otherwise clean silicon (001)-(2×1) surface, reaction PH2* → PH* + H* (decomposition of an adsorbed fragment; the group's H moves to a surface Si atom that is two bonds from its site, and its P atom bonds to a surface Si atom that is two bonds from its site) at the two atoms of one dimer (Si-PH2 and Si-H), lateral cell area of 2.36 nm² by RPBE//r²SCAN+rVV10 (remark: r2SCAN+rVV10 missed its lab check on barriers; a bare dimer is flat rather than buckled in some state; a spin crossing wasn't calculated) => activation barrier 1.26 eV
methylated amorphous SiO2 with 2.8 × 10¹⁴ Si-CH3/cm² and 1.4 × 10¹⁴ OH/cm² (SiOCH model), reaction OH* + BuSH → SBu* + H2O (BuSH = butanethiol), slab cell with a surface area of 1.45 nm² by rev-vdW-DF2//r²SCAN+rVV10 (remark: r2SCAN+rVV10 missed its lab check on barriers; one patch of a glass that a learned potential made; the slab may have a lower form) => activation barrier (from the adsorbed state) 1.66 eV, transition-state energy (relative to the separated reactants) 0.91 eV